DFT results

compound  symmetry  case  method  remark  distance from the Ga defect atom to the nearest Co site of the perfect lattice [Å]
cobalt disilicide (CoSi2)  Fm-3m  added Ga atom, having taken the site of one Co, which it pushed off  r²SCAN  probably only metastable against splitting into two defects  0.03